DFT results

[rev-vdW-DF2] Ge2SbScTe5 (P3m1), +1.5% (0001) biaxial strain, out-of-plane dimension fixed: computed bandgap energy = 0.41 eV
[PBE] CGe2Si2Sn (P3m1): volume = 20.1 Å^3/atom
[LDA] GeNiPtSi (Pm): volume = 13.8 Å^3/atom
[MACE-MPA-0 (machine-learned potential)] Au3IPRb (P3m1), under +3% shear between [11-20] and [0001]: strain energy = 0.259 meV per atom, shear stress = 0.078 GPa
[Stillinger-Weber (force field)] ordered CdS0.25Se0.5Te0.25 (Pmm2), uniaxial strain ∥ [010]: -2%: volume = 28.1 Å^3/atom
[PBEsol] BaCrCuO5Y (P4mm): magnetic moment per atom = 0.31 μB per atom
[PBEsol] SnSi5C6 (R3), +0.8% biaxial strain in the (0001) plane: hole conductivity effective mass (directional harmonic mean) = 0.601 m₀, strain energy = 2.324 meV per atom, average in-plane stress (tensile positive) = 4.188 GPa
[HSE06@PBE] YLuSi2O7 (C2), +1.6% uniaxial strain along [001]: computed bandgap energy = 6.67 eV
[PBE] Cu2GeLi4Sb (P-4m2), +2.4% (100) biaxial strain: electronic DOS in a window of about ±0.2 eV centered on the Fermi energy = 0.214 states/eV per atom, strain energy = 6.410 meV per atom, average in-plane stress (tensile positive) = 2.884 GPa
[r2SCAN+rVV10] PbS2Se4Zn5 (Cm): electron band mass = 0.21 m₀
[PBEsol] PtTaZnZr (P4mm): volume = 17.0 Å^3/atom
[PET-OMat-S (machine-learned potential)] ordered Ge0.25Si0.75O2 (P2/m), uniaxial strain ∥ [100]: -1.2%: volume = 8.4 Å^3/atom